DFT results

Task: estimate the DFT (r2SCAN) result for the 99Ru Mössbauer spectrum of NiRuRhIr (space group R3m).
Answer: isomeric shift of ruthenium referred to Ru metal -0.05 mm/s and signed quadrupole coupling constant (QCC) of Ru 0.01 mm/s

Q: What does DFT (r2SCAN) give for Ru-99 Moessbauer spectrometry of tetragonal Ir₁₂RuMn₃ (space group P4/mmm, No. 123)?
A: The isomeric shift of ruthenium referred to Ru metal is -0.17 mm/s and the signed quadrupole coupling constant (QCC) of Ru is -0.02 mm/s.

Task: estimate the DFT (r2SCAN) result for Ru-99 Moessbauer spectrometry of tetragonal Ga₄Rh₃Ru (space group P4/mmm, No. 123).
Answer: isomeric shift of ruthenium referred to Ru metal -0.65 mm/s, signed quadrupole coupling constant (QCC) of Ru 0.00 mm/s, electric field gradient (EFG) V_zz at ruthenium nuclei -0.059 ×10²¹ V/m² and ruthenium electric field gradient (EFG) asymmetry parameter 0.00

Q: What does DFT (r2SCAN) give for Ru-99 Moessbauer spectrometry of orthorhombic Ru₂LaSiC (space group Cmcm, No. 63)?
A: The isomeric shift of ruthenium referred to Ru metal is -0.16 mm/s, the signed quadrupole coupling constant (QCC) of Ru is -0.56 mm/s, the electric field gradient (EFG) V_zz at ruthenium nuclei is -7.20 ×10²¹ V/m² and the ruthenium electric field gradient (EFG) asymmetry parameter is 0.52.

Q: What does DFT (r2SCAN) give for Ru-99 Moessbauer spectrometry of tetragonal Ga₂IrRu (space group P4/mmm, No. 123)?
A: The isomeric shift of ruthenium referred to Ru metal is -0.61 mm/s, the signed quadrupole coupling constant (QCC) of Ru is 0.19 mm/s, the electric field gradient (EFG) V_zz at ruthenium nuclei is 2.40 ×10²¹ V/m² and the ruthenium electric field gradient (EFG) asymmetry parameter is 0.00.

Task: estimate the DFT (r2SCAN) result for the 99Ru Mössbauer spectrum of Y4Mg3Ru2 (space group P2/m).
Answer: isomeric shift of ruthenium referred to Ru metal 0.20 mm/s, signed quadrupole coupling constant (QCC) of Ru -0.53 mm/s, electric field gradient (EFG) V_zz at ruthenium nuclei -6.90 ×10²¹ V/m² and ruthenium electric field gradient (EFG) asymmetry parameter 0.58

Task: estimate the DFT (r2SCAN) result for Ru-99 Moessbauer spectrometry of monoclinic Ru₂V₅ (space group C2/m, No. 12).
Answer: isomeric shift of ruthenium referred to Ru metal 0.18 mm/s, signed quadrupole coupling constant (QCC) of Ru 0.25 mm/s, electric field gradient (EFG) V_zz at ruthenium nuclei 3.29 ×10²¹ V/m² and ruthenium electric field gradient (EFG) asymmetry parameter 0.45

Q: What does DFT (r2SCAN) give for Ru-99 Moessbauer spectrometry of tetragonal RuY₂Sr (space group P4/mmm, No. 123)?
A: The isomeric shift of ruthenium referred to Ru metal is -0.02 mm/s, the signed quadrupole coupling constant (QCC) of Ru is 0.28 mm/s, the electric field gradient (EFG) V_zz at ruthenium nuclei is 3.64 ×10²¹ V/m² and the ruthenium electric field gradient (EFG) asymmetry parameter is 0.00.